Calculated properties

tetragonal Sr4SbTe2Cl [I4/mmm, tetragonal] | DFT (PBEsol) (remark: doubtful) | mean electron mass 0.35 electron masses
monoclinic AlGaIn2SbP3 [Pm, monoclinic] | DFT (PBEsol) | mean electron mass 0.14 electron masses
orthorhombic TaBa2ScO6 [Amm2, orthorhombic] | DFT (PBEsol) (remark: doubtful: two programs disagree under PBEsol) | mean electron mass 0.54 electron masses
BeHgMg2Se4 [R3m] | MN15-L | mean electron mass 0.18 electron masses
CsNO2 [C2] | r2SCAN meta-GGA (remark: doubtful) | mean electron mass 4.05 electron masses
monoclinic ZnCd2MgS2O2 [Pm, monoclinic] | r2SCAN meta-GGA | mean electron mass 0.20 electron masses
CdB2GeO6 [R-3] | HLE16 | mean electron mass 0.60 electron masses
monoclinic Al3InAsSb3 [Pm, monoclinic] | r2SCAN meta-GGA | mean electron mass 0.11 electron masses
Al2B3P4As [R3m] | r2SCAN meta-GGA | mean electron mass 0.40 electron masses
monoclinic InScK2O4 [P2/m, monoclinic] | r2SCAN+D3(BJ) | mean electron mass 0.39 electron masses
rhombohedral Ga7P3As2Sb2 [R3m, rhombohedral] | AK13 (remark: doubtful: the gap is so narrow that the bands may be inverted) | mean electron mass 0.13 electron masses
monoclinic SnSr2F8 [C2/m, monoclinic] | DFT (PBEsol) | mean electron mass 0.75 electron masses
trigonal Mo4Se5Te3 [P3m1, trigonal] | r2SCAN+rVV10 | mean electron mass 0.67 electron masses
monoclinic MgHg2PbTe2S2 [C2, monoclinic] | MVS | mean electron mass 0.40 electron masses
tetragonal TiCu2Au2S4 [I-42m, tetragonal] | HISS | mean electron mass 0.95 electron masses
monoclinic Cd3MgSeSTe2 [Pm, monoclinic] | r2SCAN meta-GGA | mean electron mass 0.14 electron masses
rhombohedral ZnCd3S3Se [R3m, rhombohedral] | DFT-LDA | mean electron mass 0.10 electron masses
monoclinic HfIn2Cl2Br4 [C2/m, monoclinic] | r2SCAN meta-GGA | mean electron mass 1.43 electron masses
CaZnBr2 [R-3m] | WC | mean electron mass 0.82 electron masses
ZnAlAsS [R3m] | WC | mean electron mass 0.16 electron masses
tetragonal CuNa2RbS2 [I4/mmm, tetragonal] | DFT (PBEsol) | mean electron mass 0.37 electron masses
orthorhombic CdNa2I4 [Cmmm, orthorhombic] | r2SCAN+D4 | mean electron mass 0.55 electron masses
hexagonal TlY2RbS4 [P-6m2, hexagonal] | DFT (PBEsol) | mean electron mass 0.77 electron masses
Rb2LaBiTeS3 [Pm] | DFT-LDA (remark: doubtful) | mean electron mass 0.25 electron masses
trigonal Ag2NaCsSe2 [P-3m1, trigonal] | LMBJ | mean electron mass 0.20 electron masses
NaAlSnTe2Se2 [C2] | DFT (PBEsol) | mean electron mass 0.48 electron masses
cubic NbGaO4 [F-43m, cubic] | r2SCAN meta-GGA (remark: doubtful) | mean electron mass 0.83 electron masses
trigonal HgCd2MgTe4 [P3m1, trigonal] | HISS+SOC | mean electron mass 0.10 electron masses
triclinic TlTeH [P-1, triclinic] | r2SCAN+rVV10 (remark: doubtful: it relaxed to a cell whose proportions differ from the given one's by over 8%) | mean electron mass 0.31 electron masses
tetragonal Mo2PbCaO8 [I-4, tetragonal] | r2SCAN+rVV10 | mean electron mass 2.11 electron masses
tetragonal MgCdCs2I2Br4 [I4/mmm, tetragonal] | r2SCAN meta-GGA | mean electron mass 0.24 electron masses
rhombohedral Ge5SiN8 [R-3m, rhombohedral] | GLLB-SC | mean electron mass 0.33 electron masses